First-principles data

formula & symmetry & case & method & remark & result \\
\hline
CoVSrP2 & No. 119 & (100) surface plane, 3.8 Å film & PBEsol+SOC & - & density of electronic states g(E) within roughly 0.2 eV on either side of the Fermi level 1.047 states/eV per atom; largest local magnetic moment (spin contribution) 1.313 μ_B; maximum absolute local orbital moment 0.053 μ_B \\
La3FeC3 & Cmcm & (001) surface, 8.2 Å film & HSE06 & - & density of electronic states g(E) within roughly 0.2 eV on either side of the Fermi level 0.290 states/eV per atom; near-E_F spin polarization -0.59 %; largest local magnetic moment (spin contribution) 1.924 μ_B \\
Al4FeLa & No. 51 & (001) surface plane, 6.9 Å film & r2SCAN & - & density of electronic states g(E) within roughly 0.2 eV on either side of the Fermi level 0.498 states/eV per atom; near-E_F spin polarization -50.05 %; largest local magnetic moment (spin contribution) 2.004 μ_B \\
Cu2PdHf2 & No. 127 & - & vdW-DF & - & density of electronic states g(E) within roughly 0.2 eV on either side of the Fermi level 0.799 states/eV per atom \\
Cu2PdSc4Mg & No. 166 & (11-20) surface plane, 9.3 Å film & HSE12s & - & density of electronic states g(E) within roughly 0.2 eV on either side of the Fermi level 0.730 states/eV per atom \\
SnCuPd4 & No. 12 & - & PBEsol & - & density of electronic states g(E) within roughly 0.2 eV on either side of the Fermi level 0.426 states/eV per atom; G_Hill 40.25 GPa; polycrystalline Young's modulus (Hill) 112.3 GPa; Poisson's ratio (Hill) 0.395; polycrystalline longitudinal sound velocity 4.534 km/s; polycrystalline transverse sound velocity 1.887 km/s \\
β-polonium & - & (10-10) surface plane, 12.4 Å film & LDA & - & density of electronic states g(E) within roughly 0.2 eV on either side of the Fermi level 0.325 states/eV per atom \\
BiCdSb & No. 156 & - & LDA & - & density of electronic states g(E) within roughly 0.2 eV on either side of the Fermi level 0.450 states/eV per atom \\
Zn2CoSc3 & No. 123 & - & PBEsol & doubtful & density of electronic states g(E) within roughly 0.2 eV on either side of the Fermi level 0.724 states/eV per atom \\
elemental selenium & No. 63 & (110) surface plane, 8.7 Å film & HSE06 & doubtful & density of electronic states g(E) within roughly 0.2 eV on either side of the Fermi level 0.314 states/eV per atom \\
Al4Ru5W & No. 123 & (101) surface plane, 11.7 Å film & r²SCAN+SOC & - & density of electronic states g(E) within roughly 0.2 eV on either side of the Fermi level 0.639 states/eV per atom \\
PdPt2Fe3 & No. 123 & - & PBEsol+SOC & - & density of electronic states g(E) within roughly 0.2 eV on either side of the Fermi level 0.664 states/eV per atom; largest local magnetic moment (spin contribution) 2.865 μ_B; maximum absolute local orbital moment 0.061 μ_B \\
InRh2U2 & No. 127 & (100) surface plane, 3.8 Å film & PBEsol & - & density of electronic states g(E) within roughly 0.2 eV on either side of the Fermi level 2.503 states/eV per atom; near-E_F spin polarization 63.47 %; largest local magnetic moment (spin contribution) 1.719 μ_B \\
In3Ag2 & No. 127 & - & PBEsol & doubtful & density of electronic states g(E) within roughly 0.2 eV on either side of the Fermi level 0.378 states/eV per atom \\
Au4Ca5Ge & No. 123 & - & HSE06 & - & density of electronic states g(E) within roughly 0.2 eV on either side of the Fermi level 0.493 states/eV per atom \\
Zr2MgN & No. 160 & (11-20) surface plane, 8.2 Å film & PBEsol & - & density of electronic states g(E) within roughly 0.2 eV on either side of the Fermi level 0.817 states/eV per atom \\